Calculated properties

compound  symmetry  case  lab value  method  calculated minimum direct energy gap [eV]
(100) K1 Li2 Sb1 surface  Pmmn  film thickness 14.2 Å  -  HISS+SOC  1.818
(11-20) ordered Ga0.75Al0.25As surface  P3m1  film thickness 4.0 Å  Ga0.75Al0.25As (alloy, F-43m): band gap 1.81 eV (film, 300 K, direct, reflectivity)  PBE0@PBE  3.286